Computed values

| crystal | space group | theory | hole conductivity effective mass (directional harmonic mean) [m_e] |
|---|---|---|---|
| Mg3ZnS2Te2 | R3m | N12 | 0.403 |